{"compound": "FeAs4", "space_group": "C2221", "method": "HSE06 hybrid DFT", "calculated smallest direct gap [eV]": 1.61, "calculated Eg (with SOC) [eV]": 1.47}
{"compound": "LiSr₂B₅O₁₀", "space_group": "P2₁/m", "method": "r2SCAN meta-GGA", "calculated smallest direct gap [eV]": 6.04}
{"compound": "CsCrF3", "space_group": "I4/mcm", "method": "HSE06 hybrid DFT", "calculated smallest direct gap [eV]": 4.41}
{"compound": "Rb₂LiAmBr₆", "space_group": "Fm3̄m", "method": "r2SCAN+rVV10", "calculated smallest direct gap [eV]": 0.47, "calculated Eg (with SOC) [eV]": 0.34}
{"compound": "In2SnBr6", "space_group": "R3", "method": "HSE06 hybrid DFT", "calculated smallest direct gap [eV]": 3.22, "calculated Eg (with SOC) [eV]": 2.67, "calculated SOC-corrected minimum direct gap [eV]": 3.20}
{"compound": "C₆H₁₂N₁₀O₃", "space_group": "P1̄", "method": "HSE06 hybrid DFT", "calculated smallest direct gap [eV]": 5.41, "calculated Eg (with SOC) [eV]": 5.41}
{"compound": "Ca3In2As4", "space_group": "Pnnm", "method": "HSE06 hybrid DFT", "calculated smallest direct gap [eV]": 0.88, "calculated Eg (with SOC) [eV]": 0.83}
{"compound": "Cs₂Rb₂HgSb₂", "space_group": "R3̄m", "method": "HSE06 hybrid DFT", "calculated smallest direct gap [eV]": 1.62, "calculated Eg (with SOC) [eV]": 1.45, "calculated SOC-corrected minimum direct gap [eV]": 1.45}